monoclinic Ni4Si3As (Pm)
functional: r²SCAN
atomic volume: 12.4 A^3/atom